Computed values

formula	space group	case	theory	ionisation energy I at the semilocal level [eV]	EA (semi-local DFT) [eV]
Mg3TeO6	R-3	(11-20) surface	r²SCAN	6.15	2.15
BaO₂Zn	P3₁21	(011̄2)-oriented surface	r²SCAN	5.07	2.22
double perovskite Ca₂INaO₆	-	(001)-oriented surface	r²SCAN+rVV10	4.82	1.07